Relaxed structures from a DFT study of SiH3Cl adsorbed on Si-terminated PtSi(011) (axes b < a < c) precovered with 15.8 Si per nm²

They can include metastable forms and reference structures, such as a clean host or a free molecule. Learned potentials proposed many of the starting structures, and made any amorphous part.

A slab (ClH3Pt48Si74), relaxed in rev-vdW-DF2 with the first 48 atoms held:
126
Lattice="13.2958 0 0 -5.9615 11.8844 0 0 0 27.5" pbc="T T F"
Si 6.135 1.099 6
Si 12.101 1.52 6
Si 1.321 4.07 6
Si 7.286 4.491 6
Si -3.494 7.041 6
Si 2.472 7.462 6
Si 4.988 10.012 6
Si -2.342 10.433 6
Pt 3.877 0.831 6.859
Pt 8.06 2.352 6.859
Pt -0.938 3.802 6.859
Pt 3.245 5.323 6.859
Pt 7.544 6.773 6.859
Pt -1.569 8.294 6.859
Pt 2.729 9.744 6.859
Pt 6.912 11.265 6.859
Pt 10.164 0.376 7.21
Pt 1.167 1.826 7.21
Pt 5.35 3.347 7.21
Pt 9.648 4.797 7.21
Pt 0.535 6.318 7.21
Pt 4.834 7.768 7.21
Pt -4.279 9.289 7.21
Pt 0.019 10.739 7.21
Si 7.906 0.108 8.069
Si 10.422 2.658 8.069
Si 3.091 3.079 8.069
Si 5.607 5.629 8.069
Si -1.723 6.051 8.069
Si 0.793 8.601 8.069
Si 6.758 9.022 8.069
Si -4.021 11.572 8.069
Si 4.608 0.151 9.099
Si 7.124 2.701 9.099
Si -0.206 3.122 9.099
Si 2.31 5.672 9.099
Si 8.275 6.093 9.099
Si -2.505 8.643 9.099
Si 3.461 9.065 9.099
Si 5.977 11.615 9.099
Pt 0.567 0.984 9.958
Pt 4.866 2.433 9.958
Pt 9.049 3.955 9.958
Pt 0.051 5.405 9.958
Pt 4.234 6.926 9.958
Pt 8.533 8.376 9.958
Pt -0.58 9.897 9.958
Pt 3.719 11.347 9.958
Pt 6.953 0.45 10.278
Pt 11.158 1.958 10.277
Pt 2.111 3.392 10.283
Pt 6.35 4.928 10.3
Pt -2.693 6.37 10.293
Pt 1.511 7.902 10.317
Pt -3.316 10.868 10.3
Pt 5.829 9.365 10.379
Si 2.902 1.282 11.109
Si 8.896 1.697 11.113
Si -1.915 4.25 11.114
Si 4.076 4.643 11.056
Si -0.755 7.641 11.125
Si 1.767 10.205 11.111
Si 6.579 7.212 11.155
Si 7.732 10.633 11.26
Si -0.367 1.255 12.222
Si 0.741 4.669 12.207
Si 3.298 7.177 12.219
Si 9.262 7.604 12.196
Si -1.555 10.237 12.185
Si 4.435 10.53 12.209
Si 5.61 1.802 12.271
Si 8.052 4.274 12.269
Pt 10.632 0.914 12.953
Pt -3.888 9.857 13.027
Pt 0.432 11.508 13.017
Pt 1.55 2.568 13.079
Pt 10.073 5.518 13.125
Pt 0.978 6.902 13.071
Pt 5.221 8.43 13.198
Pt 3.587 0.472 13.264
Pt -1.177 3.436 13.295
Pt 3.157 4.934 13.263
Pt -1.681 8.032 13.336
Pt 2.486 9.344 13.271
Pt 8.055 2.01 13.355
Pt 7.327 6.422 13.368
Pt 6.764 10.978 13.654
Pt 5.993 3.796 13.766
Si 3.818 2.749 14.186
Si 9.906 3.27 14.239
Si -0.959 5.776 14.173
Si 4.995 6.107 14.236
Si 7.586 8.729 14.234
Si 0.206 9.333 14.168
Si 2.729 11.653 14.171
Si 1.328 0.471 14.394
Si 5.597 0.008 15.311
Si 11.206 0.272 15.381
Si -3.381 9.447 15.501
Si 1.039 2.745 15.615
Si 1.136 6.472 15.564
Si 4.409 8.421 15.587
Si 11.984 2.481 15.69
Si 10.163 5.523 15.687
Si 2.717 4.778 15.791
Si 8.066 6.578 15.796
Si 2.062 8.69 15.794
Si -2.693 11.649 15.763
Si 6.082 2.427 15.864
Si -1.446 8.272 15.944
Si 8.376 1.89 16.008
Si 6.133 10.014 16.037
Si 6.387 4.964 16.065
Si 3.163 11.566 16.499
Si 3.764 2.736 16.599
Si 0.197 9.916 16.628
Si -0.989 6.078 16.728
Si 4.487 6.281 16.651
Si 10.067 3.416 16.772
Si 8.044 8.737 16.759
Si 2.059 1.202 17.229
H 1.475 4.397 18.42
Cl 1.733 7.183 19.231
Si 1.372 5.185 19.679
H 0.012 5.076 20.267
H 2.414 4.754 20.649

A slab (ClH3Pt48Si74), relaxed in rev-vdW-DF2 with the first 48 atoms held:
126
Lattice="13.2958 0 0 -5.9615 11.8844 0 0 0 27.5" pbc="T T F"
Si 6.135 1.099 6
Si 12.101 1.52 6
Si 1.321 4.07 6
Si 7.286 4.491 6
Si -3.494 7.041 6
Si 2.472 7.462 6
Si 4.988 10.012 6
Si -2.342 10.433 6
Pt 3.877 0.831 6.859
Pt 8.06 2.352 6.859
Pt -0.938 3.802 6.859
Pt 3.245 5.323 6.859
Pt 7.544 6.773 6.859
Pt -1.569 8.294 6.859
Pt 2.729 9.744 6.859
Pt 6.912 11.265 6.859
Pt 10.164 0.376 7.21
Pt 1.167 1.826 7.21
Pt 5.35 3.347 7.21
Pt 9.648 4.797 7.21
Pt 0.535 6.318 7.21
Pt 4.834 7.768 7.21
Pt -4.279 9.289 7.21
Pt 0.019 10.739 7.21
Si 7.906 0.108 8.069
Si 10.422 2.658 8.069
Si 3.091 3.079 8.069
Si 5.607 5.629 8.069
Si -1.723 6.051 8.069
Si 0.793 8.601 8.069
Si 6.758 9.022 8.069
Si -4.021 11.572 8.069
Si 4.608 0.151 9.099
Si 7.124 2.701 9.099
Si -0.206 3.122 9.099
Si 2.31 5.672 9.099
Si 8.275 6.093 9.099
Si -2.505 8.643 9.099
Si 3.461 9.065 9.099
Si 5.977 11.615 9.099
Pt 0.567 0.984 9.958
Pt 4.866 2.433 9.958
Pt 9.049 3.955 9.958
Pt 0.051 5.405 9.958
Pt 4.234 6.926 9.958
Pt 8.533 8.376 9.958
Pt -0.58 9.897 9.958
Pt 3.719 11.347 9.958
Pt 6.953 0.449 10.278
Pt 11.157 1.958 10.277
Pt 2.111 3.392 10.284
Pt 6.351 4.929 10.301
Pt -2.695 6.369 10.29
Pt 1.511 7.902 10.318
Pt -3.316 10.868 10.3
Pt 5.829 9.365 10.376
Si 2.902 1.282 11.109
Si 8.895 1.698 11.114
Si -1.915 4.25 11.114
Si 4.077 4.642 11.056
Si -0.755 7.64 11.121
Si 1.767 10.204 11.115
Si 6.58 7.212 11.156
Si 7.731 10.633 11.257
Si -0.37 1.257 12.22
Si 0.74 4.672 12.209
Si 3.296 7.176 12.217
Si 9.262 7.606 12.197
Si -1.555 10.239 12.185
Si 4.434 10.533 12.208
Si 5.608 1.803 12.272
Si 8.049 4.276 12.268
Pt 10.628 0.918 12.953
Pt -3.888 9.86 13.027
Pt 0.431 11.507 13.02
Pt 1.546 2.569 13.079
Pt 10.069 5.519 13.126
Pt 0.982 6.904 13.078
Pt 5.224 8.429 13.183
Pt 3.586 0.474 13.265
Pt -1.179 3.44 13.295
Pt 3.155 4.932 13.262
Pt -1.68 8.032 13.328
Pt 2.49 9.344 13.278
Pt 8.051 2.013 13.355
Pt 7.327 6.424 13.373
Pt 6.761 10.977 13.647
Pt 5.988 3.798 13.766
Si 3.814 2.75 14.189
Si 9.903 3.272 14.237
Si -0.962 5.78 14.173
Si 4.991 6.112 14.23
Si 7.586 8.732 14.234
Si 0.208 9.329 14.171
Si 2.727 11.656 14.172
Si 1.325 0.47 14.39
Si 5.591 0.014 15.311
Si 11.202 0.275 15.381
Si -3.393 9.457 15.503
Si 1.037 2.746 15.615
Si 1.132 6.474 15.572
Si 4.4 8.429 15.569
Si 11.981 2.482 15.686
Si 10.163 5.526 15.689
Si 2.712 4.781 15.793
Si 8.067 6.585 15.801
Si 2.056 8.696 15.812
Si -2.699 11.656 15.765
Si 6.076 2.433 15.866
Si -1.456 8.281 15.931
Si 8.37 1.895 16.008
Si 6.126 10.016 16.029
Si 6.385 4.972 16.059
Si 3.158 11.571 16.5
Si 3.76 2.745 16.605
Si 4.481 6.291 16.64
Si 0.184 9.924 16.63
Si -0.993 6.097 16.729
Si 10.065 3.417 16.771
Si 8.036 8.745 16.763
Si 2.06 1.208 17.233
H -0.166 3.302 18.638
Cl 1.941 5.205 19.296
Si 0.259 4.098 19.819
H -0.807 5.044 20.239
H 0.652 3.206 20.942

A slab (ClH3Pt48Si74), relaxed in rev-vdW-DF2 with the first 48 atoms held:
126
Lattice="13.2958 0 0 -5.9615 11.8844 0 0 0 27.5" pbc="T T F"
Si 6.135 1.099 6
Si 12.101 1.52 6
Si 1.321 4.07 6
Si 7.286 4.491 6
Si -3.494 7.041 6
Si 2.472 7.462 6
Si 4.988 10.012 6
Si -2.342 10.433 6
Pt 3.877 0.831 6.859
Pt 8.06 2.352 6.859
Pt -0.938 3.802 6.859
Pt 3.245 5.323 6.859
Pt 7.544 6.773 6.859
Pt -1.569 8.294 6.859
Pt 2.729 9.744 6.859
Pt 6.912 11.265 6.859
Pt 10.164 0.376 7.21
Pt 1.167 1.826 7.21
Pt 5.35 3.347 7.21
Pt 9.648 4.797 7.21
Pt 0.535 6.318 7.21
Pt 4.834 7.768 7.21
Pt -4.279 9.289 7.21
Pt 0.019 10.739 7.21
Si 7.906 0.108 8.069
Si 10.422 2.658 8.069
Si 3.091 3.079 8.069
Si 5.607 5.629 8.069
Si -1.723 6.051 8.069
Si 0.793 8.601 8.069
Si 6.758 9.022 8.069
Si -4.021 11.572 8.069
Si 4.608 0.151 9.099
Si 7.124 2.701 9.099
Si -0.206 3.122 9.099
Si 2.31 5.672 9.099
Si 8.275 6.093 9.099
Si -2.505 8.643 9.099
Si 3.461 9.065 9.099
Si 5.977 11.615 9.099
Pt 0.567 0.984 9.958
Pt 4.866 2.433 9.958
Pt 9.049 3.955 9.958
Pt 0.051 5.405 9.958
Pt 4.234 6.926 9.958
Pt 8.533 8.376 9.958
Pt -0.58 9.897 9.958
Pt 3.719 11.347 9.958
Pt 6.953 0.45 10.278
Pt 11.158 1.958 10.277
Pt 2.111 3.392 10.282
Pt 6.35 4.928 10.3
Pt -2.693 6.37 10.292
Pt 1.511 7.902 10.316
Pt -3.316 10.869 10.3
Pt 5.829 9.365 10.379
Si 2.902 1.282 11.109
Si 8.896 1.697 11.113
Si -1.914 4.25 11.114
Si 4.076 4.642 11.056
Si -0.755 7.641 11.125
Si 1.767 10.205 11.111
Si 6.579 7.212 11.155
Si 7.732 10.633 11.26
Si -0.367 1.255 12.222
Si 0.741 4.67 12.208
Si 3.298 7.177 12.219
Si 9.263 7.604 12.196
Si -1.555 10.238 12.185
Si 4.435 10.531 12.209
Si 5.61 1.803 12.272
Si 8.052 4.273 12.269
Pt 10.631 0.915 12.953
Pt -3.888 9.858 13.027
Pt 0.432 11.507 13.018
Pt 1.55 2.569 13.078
Pt 10.073 5.518 13.124
Pt 0.979 6.903 13.073
Pt 5.223 8.431 13.196
Pt 3.587 0.473 13.265
Pt -1.177 3.437 13.295
Pt 3.158 4.934 13.263
Pt -1.681 8.032 13.334
Pt 2.487 9.344 13.273
Pt 8.054 2.01 13.354
Pt 7.328 6.422 13.367
Pt 6.764 10.978 13.654
Pt 5.993 3.796 13.77
Si 3.819 2.749 14.185
Si 9.905 3.27 14.238
Si -0.96 5.778 14.176
Si 4.997 6.108 14.233
Si 7.586 8.729 14.234
Si 0.207 9.331 14.168
Si 2.729 11.653 14.171
Si 1.327 0.472 14.394
Si 5.597 0.008 15.312
Si 11.206 0.273 15.381
Si -3.382 9.448 15.502
Si 1.038 2.745 15.614
Si 1.132 6.471 15.569
Si 4.408 8.425 15.583
Si 11.983 2.481 15.689
Si 10.166 5.524 15.688
Si 2.716 4.778 15.788
Si 8.068 6.578 15.796
Si 2.061 8.688 15.797
Si -2.694 11.65 15.764
Si 6.08 2.426 15.867
Si -1.447 8.271 15.942
Si 8.375 1.89 16.007
Si 6.132 10.015 16.037
Si 6.389 4.964 16.066
Si 3.163 11.566 16.499
Si 3.762 2.737 16.599
Si 4.489 6.285 16.642
Si 0.195 9.916 16.628
Si -0.988 6.081 16.737
Si 10.066 3.416 16.771
Si 8.043 8.737 16.759
Si 2.058 1.203 17.229
H 1.204 4.413 18.576
Cl 1.808 7.18 19.235
H 3.465 4.803 19.444
Si 2.022 5.142 19.584
H 1.54 4.862 20.962

A slab (ClH3Pt48Si74), relaxed in rev-vdW-DF2 with the first 48 atoms held:
126
Lattice="13.2958 0 0 -5.9615 11.8844 0 0 0 27.5" pbc="T T F"
Si 6.135 1.099 6
Si 12.101 1.52 6
Si 1.321 4.07 6
Si 7.286 4.491 6
Si -3.494 7.041 6
Si 2.472 7.462 6
Si 4.988 10.012 6
Si -2.342 10.433 6
Pt 3.877 0.831 6.859
Pt 8.06 2.352 6.859
Pt -0.938 3.802 6.859
Pt 3.245 5.323 6.859
Pt 7.544 6.773 6.859
Pt -1.569 8.294 6.859
Pt 2.729 9.744 6.859
Pt 6.912 11.265 6.859
Pt 10.164 0.376 7.21
Pt 1.167 1.826 7.21
Pt 5.35 3.347 7.21
Pt 9.648 4.797 7.21
Pt 0.535 6.318 7.21
Pt 4.834 7.768 7.21
Pt -4.279 9.289 7.21
Pt 0.019 10.739 7.21
Si 7.906 0.108 8.069
Si 10.422 2.658 8.069
Si 3.091 3.079 8.069
Si 5.607 5.629 8.069
Si -1.723 6.051 8.069
Si 0.793 8.601 8.069
Si 6.758 9.022 8.069
Si -4.021 11.572 8.069
Si 4.608 0.151 9.099
Si 7.124 2.701 9.099
Si -0.206 3.122 9.099
Si 2.31 5.672 9.099
Si 8.275 6.093 9.099
Si -2.505 8.643 9.099
Si 3.461 9.065 9.099
Si 5.977 11.615 9.099
Pt 0.567 0.984 9.958
Pt 4.866 2.433 9.958
Pt 9.049 3.955 9.958
Pt 0.051 5.405 9.958
Pt 4.234 6.926 9.958
Pt 8.533 8.376 9.958
Pt -0.58 9.897 9.958
Pt 3.719 11.347 9.958
Pt 6.952 0.451 10.277
Pt 11.157 1.958 10.278
Pt 2.111 3.392 10.282
Pt 6.351 4.929 10.3
Pt -2.695 6.369 10.291
Pt 1.511 7.901 10.315
Pt -3.316 10.869 10.302
Pt 5.83 9.365 10.379
Si 2.903 1.281 11.114
Si 8.895 1.698 11.114
Si -1.916 4.25 11.116
Si 4.077 4.642 11.055
Si -0.755 7.64 11.12
Si 1.767 10.206 11.109
Si 6.58 7.212 11.156
Si 7.733 10.633 11.261
Si -0.371 1.255 12.22
Si 0.74 4.672 12.206
Si 3.3 7.176 12.217
Si 9.261 7.606 12.198
Si -1.558 10.238 12.186
Si 4.438 10.532 12.208
Si 5.608 1.806 12.274
Si 8.049 4.274 12.27
Pt 10.629 0.917 12.956
Pt -3.886 9.859 13.034
Pt 0.43 11.508 13.016
Pt 1.547 2.567 13.071
Pt 10.07 5.517 13.127
Pt 0.982 6.904 13.073
Pt 5.226 8.429 13.192
Pt 3.587 0.474 13.276
Pt -1.178 3.44 13.296
Pt 3.155 4.934 13.26
Pt -1.681 8.027 13.328
Pt 2.492 9.344 13.267
Pt 8.05 2.01 13.354
Pt 7.328 6.422 13.371
Pt 6.763 10.978 13.653
Pt 5.99 3.797 13.777
Si 3.813 2.753 14.192
Si 9.902 3.27 14.238
Si -0.961 5.78 14.179
Si 4.994 6.109 14.234
Si 7.587 8.729 14.238
Si 0.209 9.325 14.153
Si 2.725 11.653 14.17
Si 1.325 0.474 14.392
Si 5.583 0.014 15.306
Si 11.2 0.272 15.383
Si -3.392 9.455 15.512
Si 1.027 2.758 15.599
Si 1.129 6.473 15.57
Si 4.41 8.425 15.577
Si 11.975 2.479 15.691
Si 10.167 5.525 15.695
Si 2.712 4.785 15.792
Si 8.068 6.58 15.799
Si 2.063 8.691 15.788
Si -2.704 11.654 15.776
Si 6.066 2.429 15.875
Si -1.455 8.275 15.931
Si 8.363 1.892 16.006
Si 6.131 10.016 16.037
Si 6.387 4.968 16.068
Si 3.155 11.568 16.499
Si 3.742 2.742 16.607
Si 4.484 6.288 16.646
Si 0.191 9.911 16.6
Si -0.988 6.096 16.745
Si 10.058 3.414 16.771
Si 8.037 8.738 16.767
Si 2.025 1.212 17.218
H 5.033 0.56 18.61
Cl -2.428 10.05 19.323
Si -1.02 11.511 19.767
H 0.286 10.845 20.01
H 4.474 0.347 20.981

A slab (ClH3Pt48Si74), relaxed in rev-vdW-DF2 with the first 48 atoms held:
126
Lattice="13.2958 0 0 -5.9615 11.8844 0 0 0 27.5" pbc="T T F"
Si 6.135 1.099 6
Si 12.101 1.52 6
Si 1.321 4.07 6
Si 7.286 4.491 6
Si -3.494 7.041 6
Si 2.472 7.462 6
Si 4.988 10.012 6
Si -2.342 10.433 6
Pt 3.877 0.831 6.859
Pt 8.06 2.352 6.859
Pt -0.938 3.802 6.859
Pt 3.245 5.323 6.859
Pt 7.544 6.773 6.859
Pt -1.569 8.294 6.859
Pt 2.729 9.744 6.859
Pt 6.912 11.265 6.859
Pt 10.164 0.376 7.21
Pt 1.167 1.826 7.21
Pt 5.35 3.347 7.21
Pt 9.648 4.797 7.21
Pt 0.535 6.318 7.21
Pt 4.834 7.768 7.21
Pt -4.279 9.289 7.21
Pt 0.019 10.739 7.21
Si 7.906 0.108 8.069
Si 10.422 2.658 8.069
Si 3.091 3.079 8.069
Si 5.607 5.629 8.069
Si -1.723 6.051 8.069
Si 0.793 8.601 8.069
Si 6.758 9.022 8.069
Si -4.021 11.572 8.069
Si 4.608 0.151 9.099
Si 7.124 2.701 9.099
Si -0.206 3.122 9.099
Si 2.31 5.672 9.099
Si 8.275 6.093 9.099
Si -2.505 8.643 9.099
Si 3.461 9.065 9.099
Si 5.977 11.615 9.099
Pt 0.567 0.984 9.958
Pt 4.866 2.433 9.958
Pt 9.049 3.955 9.958
Pt 0.051 5.405 9.958
Pt 4.234 6.926 9.958
Pt 8.533 8.376 9.958
Pt -0.58 9.897 9.958
Pt 3.719 11.347 9.958
Pt 6.952 0.451 10.277
Pt 11.157 1.958 10.278
Pt 2.111 3.392 10.282
Pt 6.351 4.929 10.301
Pt -2.695 6.369 10.291
Pt 1.511 7.902 10.315
Pt -3.316 10.869 10.302
Pt 5.83 9.365 10.378
Si 2.903 1.281 11.114
Si 8.895 1.698 11.114
Si -1.916 4.25 11.116
Si 4.077 4.642 11.055
Si -0.755 7.64 11.12
Si 1.767 10.206 11.109
Si 6.58 7.212 11.156
Si 7.733 10.633 11.261
Si -0.371 1.255 12.22
Si 0.74 4.672 12.207
Si 3.299 7.176 12.217
Si 9.261 7.605 12.198
Si -1.558 10.238 12.186
Si 4.438 10.532 12.208
Si 5.608 1.805 12.274
Si 8.049 4.274 12.27
Pt 10.629 0.917 12.956
Pt -3.887 9.858 13.033
Pt 0.43 11.508 13.016
Pt 1.546 2.567 13.072
Pt 10.07 5.517 13.128
Pt 0.982 6.904 13.073
Pt 5.226 8.429 13.191
Pt 3.587 0.474 13.276
Pt -1.178 3.44 13.297
Pt 3.155 4.934 13.261
Pt -1.681 8.027 13.328
Pt 2.492 9.344 13.267
Pt 8.05 2.01 13.354
Pt 7.328 6.421 13.37
Pt 6.763 10.978 13.653
Pt 5.99 3.797 13.777
Si 3.813 2.753 14.192
Si 9.902 3.27 14.238
Si -0.961 5.78 14.179
Si 4.993 6.109 14.234
Si 7.586 8.729 14.237
Si 0.208 9.325 14.154
Si 2.725 11.653 14.171
Si 1.324 0.474 14.393
Si 5.583 0.014 15.306
Si 11.2 0.271 15.383
Si -3.392 9.454 15.511
Si 1.027 2.757 15.6
Si 1.129 6.474 15.57
Si 4.409 8.426 15.577
Si 11.975 2.479 15.691
Si 10.168 5.525 15.695
Si 2.712 4.785 15.792
Si 8.068 6.58 15.798
Si 2.063 8.692 15.788
Si -2.705 11.654 15.775
Si 6.066 2.428 15.875
Si -1.455 8.276 15.931
Si 8.363 1.892 16.006
Si 6.131 10.016 16.037
Si 6.386 4.968 16.068
Si 3.155 11.569 16.5
Si 3.743 2.743 16.607
Si 4.484 6.288 16.646
Si 0.191 9.912 16.602
Si -0.988 6.096 16.745
Si 10.058 3.414 16.771
Si 8.037 8.738 16.765
Si 2.026 1.211 17.218
H 4.984 0.517 18.635
Cl -2.475 9.995 19.312
Si -1.083 11.462 19.787
H 0.222 10.802 20.049
H 4.386 0.29 20.996
